{"compound": "La8As2Sb2SeS3", "space_group": "C2/m, monoclinic", "method": "r2SCAN meta-GGA", "ρ_calc [g cm⁻³]": 5.939, "average nearest-neighbor distance ⟨d_NN⟩ [Å]": 3.043, "a-axis length [Å]": 15.00, "length of lattice vector b [Å]": 8.742, "c [Å]": 8.707, "β (conventional cell) [deg]": 124.6}